Compound & Space group & System & Theory & DOS near E$_F$ (about ±0.2 eV) [states/eV per atom] & Strain energy per atom [meV per atom] & Mean in-plane stress σ$_∥$ (positive = tensile) [GPa] \\
\hline
VTa$_4$N$_5$ & P$\bar{6}$m2 & under biaxial strain of +1.6% in the (0001) plane & SCAN & 0.059 & 12.21 & 12.07 \\